First-principles data

| crystal | space group | theory | result |
|---|---|---|---|
| tetragonal ScTiAl2 | P4/mmm | r2SCAN meta-GGA | Sc 3d partial density of states at the Fermi level per eV per Sc atom 0.63; Ti 3d partial density of states at the Fermi level per eV per Ti atom 0.69; Al 3p partial density of states at the Fermi level per eV per Al atom 0.22 |
| monoclinic Y2ScZrBi4 | P2/m | r2SCAN+rVV10 | Y 4d partial density of states at the Fermi level per eV per Y atom 0.34; Sc 3d partial density of states at the Fermi level per eV per Sc atom 0.42; Zr 4d partial density of states at the Fermi level per eV per Zr atom 1.12; Bi 6s partial density of states at the Fermi level per eV per Bi atom 0.004; Bi 6p partial density of states at the Fermi level per eV per Bi atom 0.099 |
| Ir6Zn5Ga | Immm | r2SCAN meta-GGA | Ir 5d partial density of states at the Fermi level per eV per Ir atom 0.75; Zn 3d partial density of states at the Fermi level per eV per Zn atom 0.033; Ga 4s partial density of states at the Fermi level per eV per Ga atom 0.029; Ga 4p partial density of states at the Fermi level per eV per Ga atom 0.17 |
| rhombohedral ordered Zr0.75Ti0.25Fe2 | R3m | r2SCAN meta-GGA | Zr 4d partial density of states at the Fermi level per eV per Zr atom 0.57; Ti 3d partial density of states at the Fermi level per eV per Ti atom 0.62; Fe 3d partial density of states at the Fermi level per eV per Fe atom 0.43 |
| tetragonal ordered Mg2.5Zn0.5In4 | I-4 | r2SCAN meta-GGA | Zn 3d partial density of states at the Fermi level per eV per Zn atom 0.009; In 5s partial density of states at the Fermi level per eV per In atom 0.13; In 5p partial density of states at the Fermi level per eV per In atom 0.45 |
| tetragonal TiFeAs | P4/nmm | r2SCAN meta-GGA | Ti 3d partial density of states at the Fermi level per eV per Ti atom 0.46; Fe 3d partial density of states at the Fermi level per eV per Fe atom 0.23; As 4s partial density of states at the Fermi level per eV per As atom 0.006; As 4p partial density of states at the Fermi level per eV per As atom 0.039 |
| tetragonal ScTiRh4Al2 | P4/mmm | r2SCAN meta-GGA | Sc 3d partial density of states at the Fermi level per eV per Sc atom 0.26; Ti 3d partial density of states at the Fermi level per eV per Ti atom 0.73; Rh 4d partial density of states at the Fermi level per eV per Rh atom 0.50; Al 3p partial density of states at the Fermi level per eV per Al atom 0.28 |
| tetragonal Mg2Rh5GaB2 | P4/mbm | r2SCAN meta-GGA | Rh 4d partial density of states at the Fermi level per eV per Rh atom 0.30; Ga 4s partial density of states at the Fermi level per eV per Ga atom 0.014; Ga 4p partial density of states at the Fermi level per eV per Ga atom 0.21; B 2p partial density of states at the Fermi level per eV per B atom 0.15 |
| rhombohedral Au3SnBi3 | R-3 | r2SCAN+rVV10 | Au 5d partial density of states at the Fermi level per eV per Au atom 0.098; Sn 5s partial density of states at the Fermi level per eV per Sn atom 0.084; Sn 5p partial density of states at the Fermi level per eV per Sn atom 0.53; Bi 6s partial density of states at the Fermi level per eV per Bi atom 0.024; Bi 6p partial density of states at the Fermi level per eV per Bi atom 0.52 |
| monoclinic NbNi2S3 | P21/m | r2SCAN+rVV10 | Ni 3d partial density of states at the Fermi level per eV per Ni atom 0.81; Nb 4d partial density of states at the Fermi level per eV per Nb atom 0.41; S 3p partial density of states at the Fermi level per eV per S atom 0.32 |
| La3CuZn2 | Cmmm | r2SCAN meta-GGA | La 5d partial density of states at the Fermi level per eV per La atom 1.33; La 4f partial density of states at the Fermi level per eV per La atom 0.11; Cu 3d partial density of states at the Fermi level per eV per Cu atom 0.18; Zn 3d partial density of states at the Fermi level per eV per Zn atom 0.020 |
| Ta6Zn7 | R-3m | r2SCAN meta-GGA | Ta 5d partial density of states at the Fermi level per eV per Ta atom 0.56; Zn 3d partial density of states at the Fermi level per eV per Zn atom 0.016 |
| cubic TiIrPdAl | F-43m | r2SCAN meta-GGA | Ti 3d partial density of states at the Fermi level per eV per Ti atom 0.97; Ir 5d partial density of states at the Fermi level per eV per Ir atom 0.42; Pd 4d partial density of states at the Fermi level per eV per Pd atom 0.42; Al 3p partial density of states at the Fermi level per eV per Al atom 0.32 |
| monoclinic Sc4RhPt5 | C2/m | r2SCAN meta-GGA | Sc 3d partial density of states at the Fermi level per eV per Sc atom 0.37; Rh 4d partial density of states at the Fermi level per eV per Rh atom 0.40; Pt 5d partial density of states at the Fermi level per eV per Pt atom 0.18 |
| La3IrGa3 | C2/m | r2SCAN meta-GGA | La 5d partial density of states at the Fermi level per eV per La atom 0.82; La 4f partial density of states at the Fermi level per eV per La atom 0.098; Ir 5d partial density of states at the Fermi level per eV per Ir atom 0.48; Ga 4s partial density of states at the Fermi level per eV per Ga atom 0.030; Ga 4p partial density of states at the Fermi level per eV per Ga atom 0.60 |
| tetragonal Ti3PdZn4 | P4/mmm | r2SCAN meta-GGA | Ti 3d partial density of states at the Fermi level per eV per Ti atom 0.77; Pd 4d partial density of states at the Fermi level per eV per Pd atom 0.17; Zn 3d partial density of states at the Fermi level per eV per Zn atom 0.011 |
| tetragonal MgGa6Al | P4/mmm | r2SCAN meta-GGA | Ga 4s partial density of states at the Fermi level per eV per Ga atom 0.10; Ga 4p partial density of states at the Fermi level per eV per Ga atom 0.25; Al 3p partial density of states at the Fermi level per eV per Al atom 0.19 |
| trigonal V3Cr8Al | P3m1 | r2SCAN meta-GGA | V 3d partial density of states at the Fermi level per eV per V atom 0.59; Cr 3d partial density of states at the Fermi level per eV per Cr atom 0.60; Al 3p partial density of states at the Fermi level per eV per Al atom 0.071 |
| orthorhombic Ta7Mo | Cmmm | r2SCAN meta-GGA | Ta 5d partial density of states at the Fermi level per eV per Ta atom 0.96; Mo 4d partial density of states at the Fermi level per eV per Mo atom 0.76 |
| monoclinic La6SnSe3S2 | C2/m | r2SCAN+rVV10 | La 5d partial density of states at the Fermi level per eV per La atom 0.63; La 4f partial density of states at the Fermi level per eV per La atom 0.14; Sn 5s partial density of states at the Fermi level per eV per Sn atom 0.002; Sn 5p partial density of states at the Fermi level per eV per Sn atom 0.18; Se 4p partial density of states at the Fermi level per eV per Se atom 0.061; S 3p partial density of states at the Fermi level per eV per S atom 0.046 |
| cubic Ti6IrZn | Pm-3 | r2SCAN meta-GGA | Ti 3d partial density of states at the Fermi level per eV per Ti atom 0.83; Ir 5d partial density of states at the Fermi level per eV per Ir atom 0.24; Zn 3d partial density of states at the Fermi level per eV per Zn atom 0.030 |
| monoclinic Ba3PdAu | C2/m | r2SCAN meta-GGA | Ba 5d partial density of states at the Fermi level per eV per Ba atom 0.73; Pd 4d partial density of states at the Fermi level per eV per Pd atom 0.083; Au 5d partial density of states at the Fermi level per eV per Au atom 0.024 |
| hexagonal MgZrAu2Ga2 | P-6m2 | r2SCAN meta-GGA | Zr 4d partial density of states at the Fermi level per eV per Zr atom 0.71; Au 5d partial density of states at the Fermi level per eV per Au atom 0.057; Ga 4s partial density of states at the Fermi level per eV per Ga atom 0.031; Ga 4p partial density of states at the Fermi level per eV per Ga atom 0.17 |
| ZrSi2 | Cmmm | r2SCAN meta-GGA | Zr 4d partial density of states at the Fermi level per eV per Zr atom 0.48; Si 3p partial density of states at the Fermi level per eV per Si atom 0.13 |
| orthorhombic LaRhSb | Pnma | r2SCAN meta-GGA | La 5d partial density of states at the Fermi level per eV per La atom 0.55; La 4f partial density of states at the Fermi level per eV per La atom 0.11; Rh 4d partial density of states at the Fermi level per eV per Rh atom 0.84; Sb 5s partial density of states at the Fermi level per eV per Sb atom 0.033; Sb 5p partial density of states at the Fermi level per eV per Sb atom 0.54 |
| tetragonal LaIrPH | P4/nmm | r2SCAN meta-GGA | La 5d partial density of states at the Fermi level per eV per La atom 0.29; La 4f partial density of states at the Fermi level per eV per La atom 0.060; Ir 5d partial density of states at the Fermi level per eV per Ir atom 0.21; P 3p partial density of states at the Fermi level per eV per P atom 0.18; H 1s partial density of states at the Fermi level per eV per H atom 0.010 |
| orthorhombic ScCo2SiC | Cmcm | r2SCAN meta-GGA | Sc 3d partial density of states at the Fermi level per eV per Sc atom 0.25; Co 3d partial density of states at the Fermi level per eV per Co atom 0.44; Si 3p partial density of states at the Fermi level per eV per Si atom 0.11; C 2p partial density of states at the Fermi level per eV per C atom 0.15 |
| tetragonal VCoPdPt | I-4m2 | r2SCAN meta-GGA | V 3d partial density of states at the Fermi level per eV per V atom 0.90; Co 3d partial density of states at the Fermi level per eV per Co atom 0.45; Pd 4d partial density of states at the Fermi level per eV per Pd atom 0.24; Pt 5d partial density of states at the Fermi level per eV per Pt atom 0.18 |
| Sc2Ni3Si4 | Cmce | r2SCAN meta-GGA | Sc 3d partial density of states at the Fermi level per eV per Sc atom 0.70; Ni 3d partial density of states at the Fermi level per eV per Ni atom 0.47; Si 3p partial density of states at the Fermi level per eV per Si atom 0.23 |
| orthorhombic SrRhO3 | Cmcm | r2SCAN meta-GGA | Sr 4d partial density of states at the Fermi level per eV per Sr atom 0.016; Rh 4d partial density of states at the Fermi level per eV per Rh atom 0.71; O 2p partial density of states at the Fermi level per eV per O atom 0.20 |
| tetragonal SrPd2Zn4 | P42/mnm | r2SCAN meta-GGA | Sr 4d partial density of states at the Fermi level per eV per Sr atom 0.37; Pd 4d partial density of states at the Fermi level per eV per Pd atom 0.14; Zn 3d partial density of states at the Fermi level per eV per Zn atom 0.006 |
| hexagonal ErFe6Ge6 | P6/mmm | r2SCAN meta-GGA | Er 5d partial density of states at the Fermi level per eV per Er atom 0.60; Fe 3d partial density of states at the Fermi level per eV per Fe atom 0.52; Ge 4s partial density of states at the Fermi level per eV per Ge atom 0.035; Ge 4p partial density of states at the Fermi level per eV per Ge atom 0.16 |